## N diffusion along the coincidence interface of Cu(111) with Ta-terminated trigonal Ta2N(0001), 13:9 heterointerface supercell, azimuthal angle 13.9°, misfit strain of -1.2% and -1.2% accommodated in Ta2N
PBEsol results
remark: the same calculation in r2SCAN missed its lab check; an idealized interface; some host atoms leave their sites in the lowest form; may depend on the cell's width
barrier to interstitial diffusion of N along [-101]: 1.25 eV
barrier to interstitial diffusion of N along [1-21]: 1.25 eV